Calculated properties

Calculations on a (100)-oriented tetragonal AcBrO surface (P4/nmm, no. 129) (4.3 Å slab) with HSE12 yield a VBM depth below vacuum of 7.7 eV.
With r2SCAN+SOC, we obtain for the (110) surface of MgCu2In (Fm-3m) (6.6 Å film) (remark: doubtful) a density of states N(E) averaged over approximately E_F ± 0.2 eV of 0.397 states/eV per atom.
Calculations on Cd replacing Sn in orthorhombic CoSnTi (Pnma, no. 62) (sublattice concentration 1/8) with r2SCAN yield an energy of substitution of 1.4 eV.
Calculations on Sb replacing Cu in stannite-type Cu2SiTe4Zn (sublattice concentration 1/8) with HSE06 yield an energy of substitution of 3.9 eV.
With evGW@r2SCAN, we obtain for a neutral Al-on-In antisite (5-fold site) in hexagonal AlIn3O6 (P-6m2, no. 187) (periodic cell with 30 atoms) a computed largest E_g near the Fermi energy of 3.345 eV and a computed HOMO-LUMO gap of 3.345 eV.
Calculations on Cd replacing In (site 2 of 3) in orthorhombic AgBa2In4Pd3 (C222, no. 21) (sublattice concentration 1/12) with BEEF-vdW yield an energy of substitution of 0.2 eV.
Calculations on the (100) surface of Ta3NbP4 (Imm2) (4.9 Å film) with r2SCAN yield a work function Φ of 4.4 eV.
With PET-OMat-S (machine-learned potential), we obtain for Ti2Co6B (Fm-3m) a lowest Γ-point phonon frequency excluding acoustic modes (imaginary reported as negative) of 141.8 1/cm.
With PBEsol, we obtain for a (010)-oriented monoclinic Al5As4N surface (Cm, no. 8) (5.8 Å slab) a surface energy σ of 0.8 J/m².
With N12, we obtain for Sn3Ge2 (Imm2) a density of states N(E) averaged over approximately E_F ± 0.4 eV of 0.107 states/eV per atom.
Calculations on the (11-20) surface of NaLuO2 (R-3m) (9.9 Å film) with r2SCAN+D3(BJ) yield a VBM depth below vacuum of 4.4 eV.
Calculations on a (010)-oriented monoclinic CsMgTe2Tl surface (C2/m, no. 12) (9.4 Å slab) with optPBE-vdW yield a VBM depth below vacuum of 4.5 eV.
Calculations on Hf4Ni4BiSb3 (Fmm2) with r2SCAN+D3(BJ) (remark: doubtful: the cell and its end members may not have kept one structure) yield an energy of mixing ΔE_mix (reference states: HfNiBi and HfNiSb, both in space group Pmma) of -2.376 meV/atom.
With PBEsol+U, we obtain for rhombohedral CsSe2Sm (R-3m, no. 166) a mean atomic volume of 34 Å³ per atom.
Calculations on a neutral I vacancy (site 2 of 4) in a sheet of ZrTiI4 (36-atom cell, from the pure elements) with PET-OMat-S+D3(BJ) (machine-learned potential) yield an E_form of 3.4 eV.
With PBEsol, we obtain for In2CoNiSb2 (R3m) a single-crystal elastic constant C33 of 152.8 GPa, a single-crystal elastic constant C44 of 47.96 GPa, a Poisson's ratio from the Hill-averaged bulk and shear moduli of 0.314, a longitudinal wave speed c_L in a polycrystal of 4.338 km s⁻¹, an isotropic aggregate V_S of 2.260 km s⁻¹ and a Debye temperature (elastic) of 280.6 K.
Calculations on a neutral Si-on-Ge antisite (site 2 of 5) in Ge5Si4C (Imm2) (50-atom cell, from the pure elements) with r2SCAN yield an E_form of -0.1 eV.
Calculations on hexagonal BiGaSbTi3Zr3 (P-6, no. 174) with r2SCAN yield an optical reflectance for 589 nm light of 49.14 %, a real refractive index (589 nm) of 2.722, an extinction coefficient k at 589 nm of 2.748, a real refractive index (193 nm) of 2.128 and an extinction coefficient k at 193 nm of 2.382.
With MS2, we obtain for monoclinic NiPd2Si8Ti5 (Pm, no. 6) a density of states N(E) averaged over approximately E_F ± 0.4 eV of 0.435 states/eV per atom.
Calculations on a (010)-oriented orthorhombic CuV9 surface (Cmmm, no. 65) (5.9 Å slab) with r2SCAN+rVV10 yield a density of states N(E) averaged over approximately E_F ± 0.2 eV of 1.245 states/eV per atom.
With PBEsol, we obtain for a neutral Fe-site vacancy in tetragonal Co4Fe4Ni5 (I4/m, no. 87) (relative to the pure elements, supercell of 26 atoms) an E_form of 1.9 eV.
Calculations on a neutral Cr-on-Nb antisite in cubic CrNb (Pm-3m, no. 221) (periodic cell with 32 atoms) with LDA yield a density of states N(E) averaged over approximately E_F ± 0.4 eV of 0.994 states/eV per atom.
Calculations on Co5Ga3Sn2 (P21/m) with r2SCAN yield a lattice parameter a of 4.076 Å, a length of lattice vector b of 11.12 Å and a c of 6.424 Å.
With r2SCAN+D3(BJ), we obtain for Bi replacing Cd in triclinic CdHg5S6 (P1, no. 1) (sublattice concentration 1/4) a lattice parameter a of 4.161 Å, a length of lattice vector b of 6.965 Å, a c of 10.29 Å, a ⟨d⟩ from the doped site to its 4 NNs of 2.747 Å and a ΔV/V (per-atom volumes) of -0.281 %.
Calculations on a (010)-oriented monoclinic AgSe3SrY surface (P21/m, no. 11) (8.2 Å slab) with PBEsol yield a computed energy band gap of 1.7 eV.
Calculations on a (001)-oriented orthorhombic Rh2Ta surface (Pnma, no. 62) (12.3 Å slab) with r2SCAN+SOC yield a density of states N(E) averaged over approximately E_F ± 0.2 eV of 0.526 states/eV per atom.
Calculations on a (10-10)-oriented hexagonal La2Rh3Zn surface (P63/mmc, no. 194) (14.5 Å slab) with PBEsol yield a computed energy band gap of 0.0 eV.
With PBEsol, we obtain for Cd replacing In (site 1 of 2) in triclinic Al4In2N3P3 (P1, no. 1) (sublattice concentration 1/4) an energy of substitution of -0.1 eV.
Calculations on Ti5Ru4Ga (P4/mmm) with mBEEF (remark: doubtful) yield a density of states N(E) averaged over approximately E_F ± 0.2 eV of 0.463 states/eV per atom.
Calculations on Cd replacing Hg (next to 1 S and 3 Se) in monoclinic Hg3SSe2 (Cm, no. 8) (sublattice concentration 1/18) with HSE06 yield an energy of substitution of -0.9 eV.
Calculations on a (001)-oriented monoclinic C3Hf2Nb2 surface (C2/m, no. 12) (16.0 Å slab) with r2SCAN+SOC (remark: doubtful: it includes the strain energy of another functional's geometry) yield a surface energy σ of 2.4 J/m².
With LDA, we obtain for monoclinic Cs2K2NiO4 (Cm, no. 8) a total magnetic moment per atom of 0.2 μB per atom.